{"formula": "Hf5Te4", "sg": "I4/m", "case": "(210) surface", "xc": "r2SCAN+rVV10", "surface energy [J/m2]": 0.92}
{"formula": "(1 0 1̄) Sr₅CaO₆ surface", "sg": "C2/m", "xc": "r²SCAN", "surface energy [J/m2]": 0.63}
{"formula": "(1 0 5) CuMgInTe₃ surface", "sg": "I4̄2d", "xc": "r2SCAN+rVV10", "surface energy [J/m2]": 0.51}
{"formula": "(011̄5) Li₂HfTeO₆ surface", "sg": "R3", "xc": "r²SCAN", "remark": "may be polar", "surface energy [J/m2]": 1.65}
{"formula": "(1 1 0) LiCaSb surface", "sg": "F4̄3m", "xc": "r²SCAN", "surface energy [J/m2]": 0.55}
{"formula": "(2 1 1) In₂GeS surface", "sg": "I4̄2d", "xc": "r2SCAN+rVV10", "surface energy [J/m2]": 0.67}
{"formula": "(2 1 1) Al₂SbP surface", "sg": "I4̄2d", "xc": "r²SCAN", "surface energy [J/m2]": 0.88}
{"formula": "(112̄1) NaGeN surface", "sg": "P6₃mc", "xc": "r²SCAN", "remark": "may be polar", "surface energy [J/m2]": 0.87}
{"formula": "(1 0 1) AlTiNbO₆ surface", "sg": "P4₂nm", "xc": "r²SCAN", "surface energy [J/m2]": 1.25}
{"formula": "Cu4S3Br", "sg": "Pmn21", "case": "(230) surface", "xc": "r²SCAN", "surface energy [J/m2]": 0.38}
{"formula": "(0 2 1) HfTa₃Ga₂ surface", "sg": "Fmm2", "xc": "r²SCAN", "surface energy [J/m2]": 2.72}
{"formula": "Mn5Ir", "sg": "Cmmm", "case": "(131) surface", "xc": "r²SCAN", "surface energy [J/m2]": 1.79}
{"formula": "(0 0 1) MnFe₄Ga surface", "sg": "P1̄", "xc": "r²SCAN", "surface energy [J/m2]": 1.97}
{"formula": "(1 0 0) Th₃Si₂ surface", "sg": "P4/mbm", "xc": "r²SCAN", "surface energy [J/m2]": 1.52}
{"formula": "(0 1 0) ZnBe₂Te₃ surface", "sg": "Imm2", "xc": "r²SCAN", "surface energy [J/m2]": 0.37}
{"formula": "(1 0 1) In₂BiP surface", "sg": "I4̄2d", "xc": "r²SCAN", "surface energy [J/m2]": 0.56}
{"formula": "A15 Nb3Pt", "sg": "Pm-3n", "case": "(210) surface", "xc": "r²SCAN", "surface energy [J/m2]": 2.60}
{"formula": "Mn5ZnGa4", "sg": "P4/mmm", "case": "(103) surface", "xc": "r²SCAN", "surface energy [J/m2]": 1.35}
{"formula": "Y2O2Te", "sg": "I4/mmm", "case": "(105) surface", "xc": "r²SCAN", "surface energy [J/m2]": 0.83}
{"formula": "(1 1 2) NbNiAl surface", "sg": "Imma", "xc": "r²SCAN", "surface energy [J/m2]": 2.53}
{"formula": "Ti2Mn3Si", "sg": "P63/mmc", "case": "(20-23) surface", "xc": "r²SCAN", "surface energy [J/m2]": 2.32}
{"formula": "(1 1 2) AgFe₂GaTe₄ surface", "sg": "I4̄2m", "xc": "r2SCAN+rVV10", "surface energy [J/m2]": 0.47}
{"formula": "(2 0 1) YNiSn₃ surface", "sg": "Pbcm", "case": "ISPIN = 1", "xc": "r²SCAN", "surface energy [J/m2]": 0.89}
{"formula": "TaMo7", "sg": "Immm", "case": "(010) surface", "xc": "r²SCAN", "surface energy [J/m2]": 3.04}